Simulation summary

| formula | space group | case | functional | result | observed |
|---|---|---|---|---|---|
| ordered Ta1.5Nb0.5O5 | Pm | - | DFT (PBEsol) | average distance d_avg from Ta to the 5 nearest atoms 1.925 Å; average distance d_avg from Nb to the 5 nearest atoms 1.921 Å | - |
| NaScZn4N4 | P2/m | (100) facet, 11.5 Å slab | PET-OMAD-S (machine-learned potential) | surface energy per unit area 0.73 J m⁻² | - |
| MgHg2S3 | P3m1 | - | DFT (r2SCAN) | formation energy per atom -0.67 eV/atom | - |
| Mn3Ga | P-6m2 | - | DFT (PBEsol) | N(E) within ~0.4 eV of EF 1.041 states/eV per atom; spin polarization near the Fermi level -10.84 %; largest atomic spin magnetic moment 0.873 μB | Mn3Ga (D0_22, I4/mmm): ordered moment 3.29 μB (for Mn, 2b site, total magnitude, tilted 21 deg from c-axis, neutron diffraction) |